compound	case	theory	remark	result
amorphous InGaZnO₄ quenched at 3 K/ps	Zn atom (bonded to 4 O; 3.31 Å from the defect) at an O vacancy (charge +2; the missing O was bonded to 2 Ga and 1 Zn; nearest metals Ga at 1.9 Å, Zn at 1.9 Å, Ga at 2.0 Å, Zn at 3.2 Å and Zn at 3.3 Å)	HSE06 on r2SCAN geometries	such values missed their lab check; a learned potential made the glass	quadrupole coupling C_Q of ⁶⁷Zn 31.3 MHz
amorphous oxide of In and Zn in the atomic ratio 1:5	Zn atom (bonded to 4 O; 3.19 Å from the defect) at interstitial H (charge -1; as H on metal; nearest metals Zn at 1.7 Å, Zn at 1.9 Å, Zn at 2.3 Å, Zn at 2.6 Å and Zn at 3.1 Å)	LAK on r2SCAN geometries	such values missed their lab check; a learned potential made the glass; usually not the lowest form at this charge	quadrupole coupling C_Q of ⁶⁷Zn -17.4 MHz
amorphous In-Ga-Zn oxide (In:Ga:Zn = 1:1:4)	Zn atom (bonded to 5 O; to 4 O without the defect; 2.40 Å from the defect) at an O vacancy holding two H (charge +2; as one H on metal and a hydroxyl; the missing O was bonded to 4 Zn; nearest metals Zn at 2.0 Å, Zn at 2.3 Å, Zn at 2.3 Å, Zn at 2.3 Å and Zn at 3.5 Å)	r2SCAN	such values missed their lab check; a learned potential made the glass	quadrupole coupling C_Q of ⁶⁷Zn 27.0 MHz; field-gradient asymmetry η 0.63
amorphous indium gallium zinc oxide with an atomic ratio of In:Ga:Zn = 3:2:1	Zn atom (bonded to 5 O; 2.77 Å from the defect) at an O vacancy holding one H (charge -1; as H on metal; the missing O was bonded to 3 In and 1 Ga; nearest metals Ga at 1.6 Å, In at 1.7 Å, In at 2.3 Å, In at 2.5 Å and Ga at 3.7 Å)	LAK on r2SCAN geometries	such values missed their lab check; a learned potential made the glass; it may ionize in a larger cell; metals trap two of the electrons, and in HSE06 such forms are almost never as stable as charge +1	quadrupole coupling C_Q of ⁶⁷Zn 19.8 MHz
amorphous indium gallium zinc oxide with an atomic ratio of In:Ga:Zn = 5:1:3	Zn atom (bonded to 4 O at 1.94 to 2.06 Å), melt-quench model no. 4, without defects	HSE06 on r2SCAN geometries	such values missed their lab check; a learned potential made the glass	quadrupole coupling C_Q of ⁶⁷Zn 21.8 MHz
amorphous indium gallium zinc oxide with an atomic ratio of In:Ga:Zn = 1:3:2	Zn atom (bonded to 5 O and 1 H; to 6 O without the defect; 1.87 Å from the defect) at an O vacancy holding one H (charge -1; as H on metal; the missing O was bonded to 1 Ga and 3 Zn; nearest metals Ga at 1.6 Å, Zn at 1.6 Å, Ga at 2.0 Å, Ga at 3.2 Å and Ga at 3.3 Å)	HSE06 on r2SCAN geometries	such values missed their lab check; a learned potential made the glass; it may ionize in a larger cell; metals trap two of the electrons, and in HSE06 such forms are almost never as stable as charge +1	quadrupole coupling C_Q of ⁶⁷Zn 10.4 MHz
amorphous oxide of In and Zn in the atomic ratio 1:2	Zn atom (bonded to 4 O at 1.91 to 2.08 Å) (the lower in coupling of 2 such), melt-quench model no. 2, without defects	LAK on r2SCAN geometries	such values missed their lab check; a learned potential made the glass	quadrupole coupling C_Q of ⁶⁷Zn -23.6 MHz
amorphous oxide of In and Zn in the atomic ratio 1:3	Zn atom (bonded to 4 O; 3.90 Å from the defect) at interstitial H (charge -1; as H on metal; nearest metals Zn at 1.7 Å, Zn at 1.7 Å, In at 2.6 Å, Zn at 2.8 Å and Zn at 3.0 Å)	r2SCAN	such values missed their lab check; a learned potential made the glass; usually not the lowest form at this charge; includes a lasting rearrangement of the glass	quadrupole coupling C_Q of ⁶⁷Zn 18.8 MHz; field-gradient asymmetry η 0.44
amorphous oxide of Ga and Zn in the atomic ratio 1:5	Zn atom (bonded to 4 O; 3.49 Å from the defect) at an O vacancy holding one H (charge +1; as H on metal; the missing O was bonded to 1 Ga and 3 Zn; nearest metals Zn at 1.5 Å, Zn at 2.1 Å, Zn at 2.1 Å, Ga at 2.4 Å and Zn at 3.4 Å)	r2SCAN	such values missed their lab check; a learned potential made the glass	quadrupole coupling C_Q of ⁶⁷Zn 26.1 MHz; field-gradient asymmetry η 0.43
amorphous In-Ga-Zn oxide (In:Ga:Zn = 2:1:1)	Zn atom (bonded to 4 O; 3.68 Å from the defect) at an O vacancy holding two H (charge +2; as one H on metal and a hydroxyl; the missing O was bonded to 4 In; nearest metals In at 2.0 Å, In at 2.3 Å, In at 2.4 Å, In at 2.7 Å and In at 3.6 Å)	LAK on r2SCAN geometries	such values missed their lab check; a learned potential made the glass	quadrupole coupling C_Q of ⁶⁷Zn -15.3 MHz
amorphous indium gallium zinc oxide with an atomic ratio of In:Ga:Zn = 5:1:6	Zn atom (bonded to 4 O; 3.71 Å from the defect) at an O vacancy (charge +2; the missing O was bonded to 2 In and 1 Ga; nearest metals In at 2.2 Å, Ga at 2.5 Å, Zn at 3.2 Å, Zn at 3.3 Å and In at 3.3 Å)	r2SCAN	such values missed their lab check; a learned potential made the glass; includes a lasting rearrangement of the glass	quadrupole coupling C_Q of ⁶⁷Zn 22.0 MHz; field-gradient asymmetry η 0.05
amorphous indium gallium zinc oxide with an atomic ratio of In:Ga:Zn = 4:1:1	Zn atom (bonded to 4 O; to 5 O without the defect; 2.59 Å from the defect) at an O vacancy (charge +2; the missing O was bonded to 3 In and 1 Zn; nearest metals In at 2.4 Å, In at 2.6 Å, Zn at 2.6 Å, In at 2.7 Å and In at 3.3 Å)	HSE06 on r2SCAN geometries	such values missed their lab check; a learned potential made the glass	quadrupole coupling C_Q of ⁶⁷Zn 38.6 MHz